r²SCAN gives the Σ3 (111) symmetric tilt grain boundary about the [1-10] axis in CsCl-type RuAl, with Co substituting for Al (solute coverage 6.49 atoms/nm²) a d_min(Co-Ru) of 2.54 angstrom, a d_min(Co-Al) of 3.05 angstrom, a QTAIM (Bader) atomic charge of the Co solute of 0.34 e, a grain boundary expansion relative to the clean boundary, measured along the boundary normal of -0.02 angstrom and a moment on the Co solute atom of 2.21 Bohr magnetons. r²SCAN predicts that Co at the (10-12)[1-210] symmetric tilt grain boundary in hcp Ru (solute in place of Ru, solute density per area 5.84 nm⁻²) has a d_min(Co-Ru) of 2.46 angstrom, a shortest Co-Co contact of 2.70 angstrom, a QTAIM (Bader) atomic charge of the Co solute of 0.17 e and a grain boundary expansion relative to the clean boundary, measured along the boundary normal of -0.20 angstrom.